trigonal AlMgLiF₆ (P312) | DFT-r2SCAN | Debye sound velocity 4.74 km/s | maximum sound velocity over all directions 7.68 km/s | minimum sound velocity over all directions 3.97 km/s | polycrystalline specific acoustic impedance ρv_L 23.9 MRayl | amorphous limit of the lattice thermal conductivity at 300 K from the Cahill model 1.48 W/m·K
cubic Fe₂Mn₃ (P4₁32), double counting: fixed, bands: r2scan, kelvin: 600 | r2SCAN+DMFT at 600 K with a fixed double counting | change in resistivity ρ on lowering the assumed scattering rate from Γ to Γ/10 1 % | thermoelectric power factor S²σ of the paramagnetic phase at 600 K from DMFT 0.5 μW/(cm K²) | paramagnetic-state electron thermal conductivity at 600 K from dynamical mean-field theory 11.0 W/m·K
tetragonal SnHgNa₂S₄ (I4̄) | DFT-r2SCAN | atomic volume 27.0 Å³ per atom
monoclinic RhCo₃Mg₆Cu₁₃Sb₃O₂₆ (C2) | r2SCAN+U | computed E_g 1.22 eV